DFT results

At the OFR2 level, rhombohedral BiO3Sr in R-3 (remark: doubtful: it includes the strain energy of another functional's geometry) shows a formation energy of -1.9 eV/atom.
At the DFT (r2SCAN) level, Mg2NbN3 in C2/c shows a formation energy of -1.3 eV/atom.
According to hybrid DFT (HSE06), hexagonal Ba2Ga3Si in P-6m2 (remark: doubtful: it includes the strain energy of another functional's geometry) has a formation energy of -0.5 eV/atom.
According to rVV10, rhombohedral Sb3Se8V in R-3m has a formation energy of -0.3 eV/atom.
According to r²SCAN+rVV10, orthorhombic cadmium(II) telluride in Pbca has a formation energy of -0.5 eV/atom. Experimentally, CdTe (cubic, F-43m) has a formation enthalpy of -100.8 kJ/mol (298 K).
According to PET-OMAD-S (machine-learned potential), tetragonal Cu2GeMgTe4 in I-42m has a formation energy of -0.2 eV/atom.
At the r²SCAN+rVV10 level, monoclinic ordered CdS0.4Se0.6 in C2 shows a formation energy of -0.8 eV/atom.
According to DFT (PBEsol), orthorhombic Al3GaPd2Pt2Zr4 in Imm2 has a formation energy of -0.9 eV/atom.